DFT results

We ran r²SCAN+rVV10 on Mo3S4Se4Ti [Pmm2] and found that its formation energy is -0.9 eV per atom. When MgGaCH [P4/mmm] is calculated with SevenNet-l3i5 (machine-learned potential), the formation energy is 0.4 eV per atom. When Ba4HfNb2O12Sn [P4/mmm] is calculated with LDA (remark: doubtful: it includes the strain energy of another functional's geometry), the formation energy is -3.3 eV per atom. We ran PET-OMat-S (machine-learned potential) on tin zirconium molybdenum selenide (SnZrMoSe6) [P3m1] (remark: doubtful: it includes the strain energy of another functional's geometry) and found that its formation energy is -0.6 eV per atom. We ran SevenNet-l3i5 (machine-learned potential) on the Li-Pd-Ga compound LiPdGa2 [Pm-3m] and found that its formation energy is -0.5 eV per atom. When cerium hafnium oxide (Ce3HfO8) [C2/m] is calculated with LDA (remark: doubtful: it includes the strain energy of another functional's geometry), the formation energy is -3.8 eV per atom. We ran PET-OMAD-S (machine-learned potential) on AlAsIn2P2 [Imm2] and found that its formation energy is -0.3 eV per atom. When Sr2CdMoS6 [I4/m] is calculated with LDA (remark: doubtful: it includes the strain energy of another functional's geometry), the formation energy is -1.1 eV per atom. When indium gallium nitride (In5GaN6) [Cm] is calculated with PET-MAD-S 1.6 (machine-learned potential), the formation energy is -0.2 eV per atom. We ran PBE+U on rubidium gadolinium bis(molybdate) [C2/c] and found that its formation energy is -2.6 eV per atom. When C2HfSi [Cm] is calculated with SevenNet-0 (machine-learned potential), the formation energy is -0.2 eV per atom. When titanium tungsten nitride (TiWN2) [P-6m2] is calculated with PBE (remark: doubtful: it includes the strain energy of another functional's geometry), the formation energy is -1.0 eV per atom. When zirconium manganese aluminum arsenide (ZrMn6Al3As3) [P-6m2] is calculated with PBEsol, the formation energy is -0.4 eV per atom. We ran PET-OMAD-S (machine-learned potential) on CMg2SbY [P4/mmm] and found that its formation energy is -0.4 eV per atom. We ran SevenNet-0 (machine-learned potential) on indium aluminum tin nitride (InAlSn4N2) [P-6m2] and found that its formation energy is 0.3 eV per atom. When aluminum lead tantalum oxide (AlPb2TaO6) [Pmm2] is calculated with r2SCAN, the formation energy is -2.5 eV per atom. When Al2As2InP [P3m1] is calculated with PBEsol, the formation energy is -0.4 eV per atom. When platinum mercury oxide (Pt3HgO6) [Cmmm] is calculated with AM05 (remark: doubtful: it includes the strain energy of another functional's geometry), the formation energy is -0.6 eV per atom. We ran PBE on Ge6SSe5 [C2/m] and found that its formation energy is -0.2 eV per atom. We ran r2SCAN on TaO2H [P4/mmm] and found that its formation energy is -2.0 eV per atom. We ran PBE+D3(BJ) on rhenium vanadium sulfide (ReVS4) [P-6m2] and found that its formation energy is -0.7 eV per atom. When tin cadmium mercury selenide (SnCdHgSe3) [P3m1] is calculated with r2SCAN, the formation energy is -0.4 eV per atom. When Sb3ScTe6 [R3m] is calculated with PBE+D3(BJ), the formation energy is -0.4 eV per atom. We ran PBE on the Ho-Mn-In compound Ho10MnIn3 [P6_3/mmc] and found that its formation energy is -0.2 eV per atom. We ran PBEsol on Al2Sc3N5 [C2/m] and found that its formation energy is -1.7 eV per atom. When hafnium tantalum aluminum carbide (Hf3Ta3Al6C10) [P-3m1] is calculated with r2SCAN (remark: doubtful: it includes the strain energy of another functional's geometry), the formation energy is -0.6 eV per atom. We ran PBEsol on the Fe-Pt-Co compound Fe6PtCo [P4/mmm] and found that its formation energy is 0.0 eV per atom. When the Co-Ni-W compound CoNi3W8 [Pm-3m] is calculated with SevenNet-0 (machine-learned potential), the formation energy is 0.5 eV per atom. When Ca3Hf3Ge2C2 [P-4m2] is calculated with r2SCAN, the formation energy is -0.3 eV per atom. We ran SevenNet-l3i5 (machine-learned potential) on the Ag-Au-Al compound AgAuAl [R3m] and found that its formation energy is -0.2 eV per atom. When HgZnSe2 [P3m1] (P3m1 order with 38% unlike pairs) is calculated with r2SCAN, the formation energy is -0.5 eV per atom. We ran PET-OMat-S (machine-learned potential) on CeCu2Ge2 [I4/mmm] and found that its formation energy is -0.5 eV per atom.